Calculated properties

We ran PBEsol on Li2CuTi (space group P4/mmm) (at 16 GPa) and found that its volume is 12.1 Å³ per atom. When Co2PtNi2 (space group R3m) (+1.2% biaxial strain in the (0001) plane) is calculated with PET-OMat-S (machine-learned potential), the energy relative to the unstrained cell is 4.666 meV/atom and the mean in-plane stress, positive in tension is 5.017 GPa. We ran PW91 on cubic palladium diantimonide (space group Pa-3, #205) and found that its density of states within about 0.4 eV of the Fermi level is 0.380 states/eV per atom. When tetragonal magnesium chromate (space group I41/amd, #141) is calculated with RPBE (remark: doubtful), the mean electron effective mass is 2.32 electron masses. We ran PBEsol on TaC (space group F-43m) (at 3 GPa) and found that its density is 11.77 g/cm³, its mean distance to the nearest neighbour is 2.068 Å and its shortest distance from Ta to another atom is 2.068 Å. Experimentally, TaC (NaCl type, Fm-3m) at ambient pressure has a density of 14.5 g/cm³ (X-ray density). We ran PBE on hexagonal Ti6AlSiC4 (space group P-6m2, #187) (+1% strain applied along the [1-100] axis) and found that its mean transverse strain is -0.198 %. We ran PBEsol on TiWO5 (space group I4mm) and found that its volume is 17.4 Å³ per atom. We ran MACE-MPA-0 (machine-learned potential) on tetragonal barium lead titanium oxide Ba4PbTi5O15 (space group P4/mmm, #123) and found that its formation energy is -3.06 eV per atom. We ran r²SCAN on monoclinic intermetallic TiMo7 (space group C2/m, #12) (-2% strain applied along the [001] axis) and found that its volume is 15.6 Å³ per atom. When SnSiC2 (space group P3m1) (on the lattice of PbSiC2) is calculated with PET-MAD-S 1.6 (machine-learned potential) (remark: without LO-TO splitting), the highest zone-center phonon frequency is 790 cm⁻¹. We ran MACE-MPA-0+D3(BJ) (machine-learned potential) on hexagonal Mo2S3Te (space group P-6m2, #187) (ε_biax = +1% in the (0001) plane) and found that its energy relative to the unstrained cell is 3.129 meV/atom and its mean in-plane stress, positive in tension is 2.544 GPa. When La2NiGaSb4 (space group P-4m2) is calculated with PET-OMat-S (machine-learned potential), the formation energy is -0.65 eV per atom.